DFT-PBE predicts that monoclinic BiZn$_2$Ba$_4$Sb$_3$ (#8) has an energy of mixing from Ba2ZnBi2 and Ba2ZnSb2 in the Ibam structure of 1.301 meV/atom.